Simulation summary

With r²SCAN+rVV10, we obtain for Bi<sub>2</sub>InSe<sub>4</sub>Cl [C2/m] a calculated smallest direct gap including spin–orbit coupling (SOC) of 1.40 eV.

Calculations on C<sub>5</sub>H<sub>9</sub>AuBr<sub>3</sub>N [Pnma] with r²SCAN+rVV10 yield a calculated smallest direct gap including spin–orbit coupling (SOC) of 1.67 eV.

Calculations on RbAgBiF<sub>5</sub> [C2/c] with DFT (r2SCAN) yield a calculated smallest direct gap including spin–orbit coupling (SOC) of 3.15 eV.

Calculations on CaHg<sub>3</sub>F<sub>8</sub> [Pm-3m] with DFT (r2SCAN) yield a calculated smallest direct gap including spin–orbit coupling (SOC) of 2.00 eV.